{"compound": "F8K3W", "space_group": "Cmc21", "method": "r²SCAN+U", "mean atoms-in-molecules (AIM) basin volume for K [Å^3]": 18.7, "mean atoms-in-molecules (AIM) basin volume for W [Å^3]": 9.3, "mean atoms-in-molecules (AIM) basin volume for F [Å^3]": 14.7}
{"compound": "C3Ho2Mo2", "space_group": "C2/m", "method": "r²SCAN", "mean atoms-in-molecules (AIM) basin volume for Ho [Å^3]": 15.3, "mean atoms-in-molecules (AIM) basin volume for Mo [Å^3]": 16.1, "mean atoms-in-molecules (AIM) basin volume for C [Å^3]": 13.2}
{"compound": "Ba2Pd3Ge5", "space_group": "Ibam", "method": "r²SCAN", "mean atoms-in-molecules (AIM) basin volume for Ba [Å^3]": 24.5, "mean atoms-in-molecules (AIM) basin volume for Pd [Å^3]": 21.3, "mean atoms-in-molecules (AIM) basin volume for Ge [Å^3]": 19.9}
{"compound": "As4CaCe2Sr", "space_group": "P2/m", "method": "r²SCAN+rVV10", "mean atoms-in-molecules (AIM) basin volume for Sr [Å^3]": 19.2, "mean atoms-in-molecules (AIM) basin volume for Ca [Å^3]": 14.9, "mean atoms-in-molecules (AIM) basin volume for Ce [Å^3]": 20.6, "mean atoms-in-molecules (AIM) basin volume for As [Å^3]": 35.9}